Computed values

- SrYAgSe2S (No. 63): DFT-r2SCAN bulk over shear modulus 1.90, longitudinal sound speed 4.13 km/s, transverse sound speed 2.29 km/s, mean sound speed 2.56 km/s, Debye temperature 261 K, minimum lattice thermal conductivity 0.57 W/(m K)
- Zn6Sb (No. 123): DFT-r2SCAN absorption of a small sphere in water (400 to 700 nm) 11 μm²/μm³, absorption of a small sphere in water (700 to 1350 nm) 2.0 μm²/μm³
- SrZn4Si2 (Cmmm): DFT-r2SCAN shear modulus 39.6 GPa, Young's modulus 101 GPa, Poisson ratio 0.27, density 5.44 g/cm³, hydrostatic bulk modulus 73.2 GPa, universal anisotropy index 0.47
- V4WMo (No. 216): DFT-r2SCAN nearest neighbours (V–V) 2.46 Å, nearest neighbours (V–Mo) 2.89 Å, nearest neighbours (V–W) 2.89 Å